Simulation summary

Na2Pd(NO3)4 in P2_1/c, No. 14, (010) surface, top layer a half layer of O, then N, 2 O, a half layer of O, O, N, Na, O, Pd, O, Na, N, O, 2 O, 2 O, N, N, 2 O, 2 O and O, from the bulk band edges; r2SCAN; electron affinity (EA) 5.24 eV
La0.25V0.75Pd3 in Pm-3m, No. 221, random alloy; r2SCAN; formation energy from the elements -0.38 eV per atom
ZrP2S7 in Fddd, No. 70, (101) surface, top layer S, then S, from the bulk band edges; r2SCAN+rVV10; ionization potential 6.43 eV
Ba3V0.7Nb1.3O8 in R-3m, random alloy; r2SCAN; average vanadium–oxygen nearest-neighbour (NN) separation 1.71 Å; average niobium–oxygen nearest-neighbour (NN) separation 1.85 Å
sphalerite zinc selenide, Li_Zn–Li_Zn; r2SCAN; complex binding energy (positive means attraction) for (Li_Zn–Li_Zn)[2-] formed from Li_Zn[-] + Li_Zn[-] -0.41 eV
GaS0.5Te0.5 in P6_3/mmc, No. 194, random alloy; HSE06; calculated energy band gap 1.76 eV
tungsten(VI) oxide (WO3) in P-42_1m, No. 113, H_i defect, growth conditions most conducive to defect formation; r2SCAN with HSE06 band edges (remark: The perfect crystal gains by a distortion that a defect or a carrier set off in another calculation, so it is probably unstable at 0 K, and these numbers are for the undistorted form); E_form at the VBM (q = +1) -2.28 eV; E_form at the VBM (q = 0) 0.19 eV
Gd3ScO6 in R-3, (21-34) surface, ending in GdO over GdO and O, from the bulk band edges; HSE06; ionization potential 5.97 eV
ZrVO4 in I4_1/a, No. 88, (112) surface, top layer O, then 2 O, from the bulk band edges; HSE06; ionization potential 6.80 eV
barium digermanate (BaGe2O5) in Cmce, No. 64, Al_Ge defect, on the 8f position with (x, y, z) = (0, 0.17, 0.82); r2SCAN with HSE06 band edges (remark: further charges may be stable); emission FWHM at 300 K for electron capture in charge state 0 0.74 eV
chalcopyrite Ga0.5Al0.5As, Si_Ga defect, growth conditions most conducive to defect formation; r2SCAN with HSE06 band edges (remark: further charges may be stable); energy of defect formation with the Fermi level at the gap centre 0.51 eV
Li2Pt(OH)6 in P-3; r2SCAN+rVV10; calculated monolayer bandgap E_g 3.57 eV; calculated SOC-included band gap E_g of the monolayer 3.43 eV